First-principles data

A Mg_Si center in Si-I (charge -1, spin 1/2, about C3v symmetry, nucleus: Si with 4 Si at 2.35 to 2.36 Å, 3.65 Å from the atom with the most spin, mean of 3 alike) was studied in HSE06 (remark: the isotropic part lacks core polarization), where its isotropic hyperfine constant a(²⁹Si) equals -21.3 MHz and its ²⁹Si anisotropic hyperfine parameter b (with A∥ = a + 2b) equals -4.95 MHz.